DFT (PBEsol) predicts that Ru2Zn11In [P1] (dopants close together) has a N(E) within ~0.4 eV of E_F of 0.373 states/eV per atom and a pair interaction energy (negative = attractive) of 0.043 eV. r2SCAN+D3(BJ) predicts that the (0 0 1) face of Ta2WGe3Si3 [C2] (19.8 Å thick) has a N(E) within ~0.2 eV of E_F of 0.441 states/eV per atom. DFT (PBEsol) predicts that Ba2MgB2S6 [C2/m] has a B_0 of 45 GPa. r2SCAN+SOC predicts that the (10-10) face of TaMoSi [P-62m] (17.9 Å thick) has a N(E) within ~0.2 eV of E_F of 0.434 states/eV per atom. HSE06 hybrid DFT predicts that the point defect H_i⁰ in Zr3NbC4 [Cmmm] (32-atom supercell) has a N(E) within ~0.4 eV of E_F of 0.194 states/eV per atom. r2SCAN meta-GGA gives MoPt5 [P-62m] a N(E) within ~0.4 eV of E_F of 0.985 states/eV per atom. HSE06 hybrid DFT predicts that CsK2CdF5 [Immm] has a calculated widest band gap in the vicinity of the Fermi level of 6.420 eV and a calculated energy gap between occupied and unoccupied states of 6.420 eV. HSE06 hybrid DFT predicts that the (010) surface of Ti2WCo3Ge3 [Amm2] (5.2 Å film) has a net magnetic moment μ of 0.78 μB/atom.